Calculations on interfacial diffusion of B at the Mo(110)/β-Si3N4(0001) coincidence interface (15:2 lattice match, 19.5° rotation, strains of 3.6% and 1.5% in Si3N4) with DFT (PBEsol) (remark: the same calculation in r2SCAN missed its lab check; an idealized interface; some host atoms leave their sites in the lowest form) yield an energy of the interstitial B above the most stable state of B there of 0.00 eV.